trigonal cadmium mercury zinc telluride (CdHgZnTe3) [P3m1, No. 156], neutral mercury vacancy, 24-atom cell, from the pure elements by GGA-PBEsol → defect formation enthalpy ΔHf 1.5 eV
orthorhombic Li-Cu compound LiCu3 [Fmmm, No. 69], neutral copper vacancy (site 2 of 2), under -0.5% of biaxial strain in the (110) plane, 32-atom cell, Cu-rich by RPBE → defect formation enthalpy ΔHf 1.1 eV